First-principles data

Formula  Symmetry  System  Method  Remark  Result
cassiterite (SnO2)  -  Nb(Sn)–Zn(Sn), ground-state configuration in each charge state  HSEsol  the supercell may bias an open shell's anisotropy; not checked against measurements  lowest principal value of the elastic dipole (positive if it expands the crystal) (charge +1, Fermi level at the valence band top) -1.3 eV; middle principal value of the elastic dipole (positive if it expands the crystal) (charge +1, Fermi level at the valence band top) -0.5 eV; highest principal value of the elastic dipole (positive if it expands the crystal) (charge +1, Fermi level at the valence band top) 3.7 eV
amorphous Ga-Zn oxide (Ga:Zn = 1:2)  -  O atom (bonded to 1 Ga and 3 Zn; to 1 Ga and 2 Zn without the defect; 3.01 Å from the defect) at interstitial H (charge -1; as a hydroxyl; nearest metals Zn at 2.4 Å, Zn at 2.4 Å, Zn at 2.7 Å, Zn at 2.9 Å and Ga at 3.3 Å)  LAK on r2SCAN geometries  such values missed their lab check; a learned potential made the glass; metals trap two of the electrons, and in HSE06 such forms are almost never as stable as charge +1; includes a lasting rearrangement of the glass  quadrupole coupling C_Q of ¹⁷O 3.00 MHz
gas-phase reaction of Hf(N(CH3)2)4 with CH3OH to form Hf(N(CH3)2)3(CH3O) and HN(CH3)2  -  -  transition-state theory with Eckart tunneling on PW6B95-D3(BJ)//ωB97X-D3(BJ)  the same calculation in ωB97M-V missed its lab check on rates; overstated, as the saddle lies below the reactants  log10 of the rate constant in cm³ molecule⁻¹ s⁻¹ (100 °C, high-pressure limit) -10.6; log10 of the rate constant in cm³ molecule⁻¹ s⁻¹ (200 °C, high-pressure limit) -11.5; log10 of the rate constant in cm³ molecule⁻¹ s⁻¹ (300 °C, high-pressure limit) -12.0; log10 of the rate constant in cm³ molecule⁻¹ s⁻¹ (400 °C, high-pressure limit) -12.4
Ge(111) with a monolayer of H (one on each outermost Ge atom)  -  etch step (*Ge)SiH2F → *GeF + SiH2(g) (SiH2 leaving), simulation cell of 1.25 nm²  r2SCAN+rVV10  other bonds change too; the saddle covers only part of the step  zero-point correction to the activation barrier -0.08 eV
amorphous In-Ga oxide (In:Ga = 2:1)  -  nearest metal to an H on metal at an O vacancy holding two H (charge 0)  LAK ΔSCF on r2SCAN geometries  not checked against measurements; a learned potential made the glass; some sites aren't minima in HSE06; some sites include a lasting rearrangement of the glass  core-level In 3d binding-energy shift (relative to its element's mean in the defect-free film, mean over 7 sites where that is In) 0.05 eV; core-level In 3d binding-energy shift (relative to its element's mean in the defect-free film, lowest of 7 sites where that is In) -0.20 eV; core-level In 3d binding-energy shift (relative to its element's mean in the defect-free film, highest of 7 sites where that is In) 0.42 eV; scatter (1σ) of the core-level In 3d binding-energy shift (over 7 sites where that is In) 0.24 eV; core-level In 3d binding-energy shift (relative to its element's mean in the defect-free film, mean over the 3 sites where it's bonded to 4 O and 1 H) -0.12 eV; core-level In 3d binding-energy shift (relative to its element's mean in the defect-free film, mean over the 4 sites where it's bonded to 5 O and 1 H) 0.17 eV
rutile GeO2 (P42/mnm) doped with Ce on 6.25% of the Ge sites (2.2×10²¹ cm⁻³)  -  periodic neutral dopants, r2SCAN lattice of the undoped material, dopant site symmetry mmm, SOC not included  TASK on r2SCAN geometries  not checked against measurements; another form is close in energy, and other methods may prefer it  band velocity relative to the undoped band's (corrected for the array's band folding, conduction band, at the level that one electron per dopant would reach) 1.02; spectral weight kept by the unfolded band (conduction band, at the level that one electron per dopant would reach) 83 %; share of the band on Ce (conduction band, at the level that one electron per dopant would reach) 1.2 %; share of the band on the replaced atom before doping (conduction band, at the level that one electron per dopant would reach) 3.5 %
CH3CH(CH3)NH2 adsorbed on Co/Si-terminated CoSi2(110)  -  -  detailed balance with unit sticking on r2SCAN+rVV10//rev-vdW-DF2  the same calculation in rev-vdW-DF2 missed its lab check on binding energies  log10 of the desorption rate constant in s⁻¹ (200 °C) 3.0; log10 of the desorption rate constant in s⁻¹ (300 °C) 5.4; log10 of the desorption rate constant in s⁻¹ (400 °C) 7.1
bulk InAs (F-43m) in which Hg substitutes for 6.25% of the In (N_Hg = 1.1×10²¹ cm⁻³)  -  periodically repeated neutral impurity, at the pure host's r2SCAN+rVV10 lattice constants, SOC not included  HSE06 on r2SCAN geometries  not checked against measurements  dopant scattering potential for holes (rms matrix element times cell volume, between states 0.73 Å⁻¹ apart and 0.26 eV from the band edge) 100 eV Å³
intermediate in the gas-phase ligand-exchange reaction AlF3 + BBr3 → AlBrF2 + BBr2F  -  S = 0, new bonds formed and old bonds not yet broken  ωB97X-D3(BJ)  -  B-F distance (bond that the reaction forms) 1.50 Å; B-F Mayer bond order (bond that the reaction forms) 0.72
wurtzite-structure GaN containing 16.7 at.% zinc and 16.7 at.% zirconium relative to total cations  -  (0001) film biaxially strained by +2%, one Ga32Zn8Zr8N48 SQS, P reversal in 48 f.u., lowest path found, path unconstrained  r2SCAN  not checked against measurements  switching barrier 78.5 meV per formula unit
indium arsenide InAs  F-43m  under [221] uniaxial tensile stress  r2SCAN  this method missed its lab check  ideal tensile strength (first peak of the true stress) 10.1 GPa; ratio of the ideal strength to the Young's modulus 0.117
clean (110) surface of tungsten  -  surface W atom (bonded to 10 W, and to 2 C and Ni of the adsorbate; level with the adsorbate-free surface's top heavy atom) beside the adsorbed product of the step Ni(CO)4 → Ni(CO)3* + CO*, θ = 0.88 nm⁻²  r2SCAN on r2SCAN+rVV10 geometries  the product may have lower forms  Bader charge of W (ground state) 0.33 e; Bader charge of W (with the core hole, counting its charge) -0.27 e
*MoO2(HBr)(NH2)Br → *MoO2(NH2)Br + *HBr on β-Mo2N(001) (Mo/N-terminated)  -  -  RPBE//rev-vdW-DF2  the program warned about an electronic state; no saddle was found on the path; the top lies below the separated reactants or products  energy of the proposed path's top above the adsorbed reactant -0.03 eV
SiH2 adsorbed on Ru/Si-terminated CsCl-type RuSi(110) precovered with 8.2 Si per nm²  -  in-plane cell area 0.97 nm²  rev-vdW-DF2  this method missed its lab check on clean surfaces  formation energy (against SiH4(g) and H2(g)) -1.09 eV; change in adsorption energy from the clean surface (positive if weaker) -0.28 eV
intermetallic YAl  Cmcm  chemical (antisite) disorder, long-range atomic order 0.75, ordered limit 1, random limit 0  r2SCAN on PBEsol geometries  even the perfect host changes shape in PBEsol, so it may not keep this structure; the lattice partly rebuilt itself on relaxing; a cell changed shape, which a film might not allow  rough share of the projected density of states at the Fermi level (on Y) 92 %; rough share of the projected density of states at the Fermi level (on Al) 8 %
ordered PbZr0.5Ti0.5O3  R3m  Nb(Pb), at the 3a Wyckoff position with 9 O nearest neighbours, average distance 2.77 Å  HSE06  -  distance from the Nb atom to its nearest neighbour, O (charge +3) 1.88 Å; displacement of the Nb atom from the lattice site (charge +3) 0.80 Å; distance from the Nb atom to its nearest neighbour, O (charge +2) 1.97 Å; displacement of the Nb atom from the lattice site (charge +2) 0.96 Å; distance from the Nb atom to its nearest neighbour, O (charge +1) 2.06 Å; displacement of the Nb atom from the lattice site (charge +1) 0.93 Å